* trigonal HfGeSi2O8 (P3, no. 143), +1.6% biaxial strain in the (0001) plane, other dimensions held: DFT-PBEsol (remark: doubtful) mh* (harmonic average over directions) 2.358 mₑ
* monoclinic HfAl2F8 (C2/m, no. 12), -2% biaxial strain in the (010) plane: DFT-r2SCAN mh* (harmonic average over directions) 2.269 mₑ, E_strain 7.615 meV atom⁻¹, average in-plane normal stress (+ tensile, − compressive) -4.199 GPa
* rhombohedral CIN (R3m, no. 160): DFT (LDA) mh* (harmonic average over directions) 1.715 mₑ
* tetragonal Y2TeO6 (I-42m, no. 121): DFT-HSE06 (remark: doubtful: two programs disagree under PBEsol) mh* (harmonic average over directions) 1.608 mₑ
* tetragonal BeZn4S3Se2 (I-4m2, no. 119): DFT-r2SCAN mh* (harmonic average over directions) 0.417 mₑ
* rutile tin(IV) oxide, -2.25% biaxial strain in the (100) plane: DFT-PBEsol mh* (harmonic average over directions) 2.045 mₑ, E_strain 10.20 meV atom⁻¹, average in-plane normal stress (+ tensile, − compressive) -5.757 GPa
* orthorhombic Pb2SnHf3O9 (Cmmm, no. 65): DFT-r2SCAN mh* (harmonic average over directions) 0.567 mₑ
* tetragonal magnesium germanium diphosphide (MgGeP2) (I-42d, no. 122), +2% biaxial strain in the (001) plane: DFT-PBEsol mh* (harmonic average over directions) 0.261 mₑ, median photon energy of the optical transitions 4.057 eV, E_strain 3.681 meV atom⁻¹, average in-plane normal stress (+ tensile, − compressive) 1.336 GPa
* trigonal PbMgS2 (P3m1, no. 156), at 4 GPa: DFT-PBEsol mh* (harmonic average over directions) 0.555 mₑ
* orthorhombic InB3N4 (Imm2, no. 44): DFT-r2SCAN (remark: doubtful: the gap is so narrow that the bands may be inverted) mh* (harmonic average over directions) 0.556 mₑ
* tilasite (CaMgAsO4F): DFT-r2SCAN mh* (harmonic average over directions) 4.381 mₑ
* RbLiCdSe2 (I-4m2): DFT (LDA) mh* (harmonic average over directions) 0.421 mₑ, GH 14.49 GPa, modulus of elasticity (Hill average) 37.08 GPa, c11 62.03 GPa, c12 10.51 GPa
* orthorhombic zinc germanium dinitride (Pna21, no. 33), +2% uniaxial strain along [001]: mBJ mh* (harmonic average over directions) 0.735 mₑ
* LaInHgS3 (Cmcm), +0.5% uniaxial strain along [100]: DFT-PBEsol mh* (harmonic average over directions) 0.515 mₑ, E_strain 0.054 meV atom⁻¹, σ_uniaxial (tensile > 0) 0.143 GPa
* tetragonal Zn2SeS (P-4m2, no. 115): DFT-PBEsol mh* (harmonic average over directions) 0.297 mₑ
* tetragonal Rb2SI4 (I4/mmm, no. 139): DFT-r2SCAN (remark: doubtful) mh* (harmonic average over directions) 4.036 mₑ